Calculated properties

compound & system & method & remark & nuclear quadrupole interaction constant C_Q(¹¹⁵In) [MHz] & η$_{Q}$ \\
\hline
amorphous InGaZnO4 (cooled at 3 K/ps) & In atom (bonded to 5 O and 1 H; to 6 O without the defect; 1.96 Å from the defect) at an O vacancy holding two H (charge +2; as one H on metal and a hydroxyl; the missing O was bonded to 2 In and 1 Zn; nearest metals In at 2.1 Å, Zn at 2.1 Å, In at 2.2 Å, Ga at 2.9 Å and Zn at 3.4 Å) & r²SCAN & such values missed their lab check, which had only other elements; a learned potential made the glass; the sign means little, as η is near 1 & 177 & 0.91 \\